r2SCAN+rVV10 run on scandium thiophosphate (P-1) (remark: without LO-TO splitting) finished: top optical phonon = 606 cm⁻¹